Calculated properties

Mg$_{2}$PbSe$_{2}$S (C2/m) by revTPSS -> mixing enthalpy with respect to P$\bar{3}$m1 Mg$_{2}$PbS$_{3}$ and P$\bar{3}$m1 Mg$_{2}$PbSe$_{3}$ 3.484 meV atom⁻¹